First-principles data

- In0.6875Ga0.3125As0.625Sb0.375/MgS0.5625Te0.4375 on InAs(110): HSE06 + spin-orbit coupling (remark: this method failed a lab check: barrier for electrons) conduction band lineup (MgS0.5625Te0.4375 measured from In0.6875Ga0.3125As0.625Sb0.375) 1.169 eV
- Al0.1875Ga0.8125Sb/In0.625Ga0.375As0.625Sb0.375 on GaSb(001): HSE06 + spin-orbit coupling conduction band lineup (In0.625Ga0.375As0.625Sb0.375 measured from Al0.1875Ga0.8125Sb) -0.779 eV, valence band lineup (Al0.1875Ga0.8125Sb measured from In0.625Ga0.375As0.625Sb0.375) 0.203 eV, calculated band gap Eg of Al0.1875Ga0.8125Sb 0.800 eV, calculated band gap Eg of In0.625Ga0.375As0.625Sb0.375 0.225 eV
- Al0.1875In0.8125As/GaSb0.4375As0.5625, coherently strained to (001)-oriented InP: HSE06 + spin-orbit coupling conduction band lineup (GaSb0.4375As0.5625 measured from Al0.1875In0.8125As) 0.323 eV, valence band lineup (Al0.1875In0.8125As measured from GaSb0.4375As0.5625) -0.384 eV, calculated band gap Eg of Al0.1875In0.8125As 0.751 eV, calculated band gap Eg of GaSb0.4375As0.5625 0.690 eV
- β-In0.5Al0.5GaO3/β-Ga2O3, coherently strained to (010)-oriented β-In0.5Al0.5GaO3: a dielectric-dependent hybrid + spin-orbit coupling conduction band lineup (β-Ga2O3 measured from β-In0.5Al0.5GaO3) -0.020 eV, calculated band gap Eg of β-In0.5Al0.5GaO3 4.685 eV, calculated band gap Eg of β-Ga2O3 4.796 eV